Crystal & Symmetry & System & Method & Remark & Result \\
\hline
MgIr₂Sn₂ & P3̄m1 & +0.75% biaxial strain in the (11-20) plane & LDA (VWN) & - & density of states within about 0.2 eV of the Fermi level 0.408 states/eV per atom \\
RuPt3 & P4/mmm & - & LDA & - & density of states within about 0.2 eV of the Fermi level 1.259 states/eV per atom; mean Fermi velocity 3.759 10⁵ m/s \\
TiRh₂In & Fm3̄m & - & HSE06 & - & density of states within about 0.2 eV of the Fermi level 0.611 states/eV per atom; mean Fermi velocity 3.659 10⁵ m/s \\
full-Heusler FeCo₂Ga & - & +1.6% biaxial strain in the (001) plane & HSE06 & - & density of states within about 0.2 eV of the Fermi level 0.572 states/eV per atom; spin polarisation near the Fermi level -57.58 %; largest spin moment on one atom 3.264 μB; energy relative to the unstrained cell 3.202 meV/atom; mean in-plane stress, positive in tension 3.800 GPa \\
Zr2Sn & I4/mcm & - & HSE06 & - & density of states within about 0.2 eV of the Fermi level 0.374 states/eV per atom; shear modulus (Hill average) 73.46 GPa; Young's modulus (Hill average) 181.2 GPa; elastic constant C11 189.4 GPa; elastic constant C12 72.59 GPa; elastic constant C13 67.36 GPa \\
NbZr₃Ga₂ & Fmm2 & - & r2SCAN & doubtful: the average over energy may be far from the value at the Fermi level itself, and can even change the other way & density of states within about 0.2 eV of the Fermi level 0.706 states/eV per atom \\
Y2PdSn & Amm2 & on the lattice of Y2PdGe & r2SCAN & - & density of states within about 0.2 eV of the Fermi level 0.483 states/eV per atom; mean Fermi velocity 3.637 10⁵ m/s; Drude plasma energy (mean over directions) 2.855 eV; resistivity times mean free path, ρλ (mean over directions) 25.95 10⁻¹⁶ Ω m² \\
B₂Al₂N₃As & Pmm2 & - & r2SCAN & - & density of states within about 0.2 eV of the Fermi level 0.171 states/eV per atom \\
Z-phase TaCrN & P4/nmm & - & HISS & - & density of states within about 0.2 eV of the Fermi level 0.263 states/eV per atom \\
delta′-NbN & P63/mmc & +1.6% uniaxial strain along [0001], other dimensions held & r2SCAN+rVV10 & - & density of states within about 0.2 eV of the Fermi level 0.182 states/eV per atom; mean Fermi velocity 4.189 10⁵ m/s; energy relative to the unstrained cell 5.413 meV/atom; uniaxial stress, positive in tension 10.61 GPa \\
Mo₂W₅ & R3̄m & on the lattice of Ti2W5 & HISS & - & density of states within about 0.2 eV of the Fermi level 0.301 states/eV per atom \\
MgZrRu₄ & F4̄3m & on the lattice of MgZrCo4 & HSE06 & - & density of states within about 0.2 eV of the Fermi level 0.561 states/eV per atom \\
Ag₂InSn & Amm2 & - & SG4 & - & density of states within about 0.2 eV of the Fermi level 0.331 states/eV per atom; mean Fermi velocity 9.492 10⁵ m/s \\
InSnSb & P6₃mc & - & OFR2 & doubtful & density of states within about 0.2 eV of the Fermi level 0.410 states/eV per atom \\
Au2In2SnSb & R3m & - & LDA & - & density of states within about 0.2 eV of the Fermi level 0.355 states/eV per atom \\
Ni3Zn & Pm-3m & on the lattice of Ni3Al & OFR2 & - & density of states within about 0.2 eV of the Fermi level 0.842 states/eV per atom; mean Fermi velocity 2.883 10⁵ m/s; spin polarisation near the Fermi level -44.85 %; largest spin moment on one atom 0.446 μB \\